First-principles data

the BiCu3Ni4O12(301) surface in Im-3 was studied in r²SCAN, where its surface energy σ equals 1.32 J/m^2. Sr2Nb5O9 in P4/mmm was studied in r²SCAN, where its formation enthalpy equals -2.79 eV atom⁻¹.